Simulation summary

| compound | symmetry | case | method | effective mass of electrons [m_0] |
|---|---|---|---|---|
| Be2CuScTe4 | I-42m, #121 | keeping the Be2CuGaTe4 lattice | MS2 | 0.45 |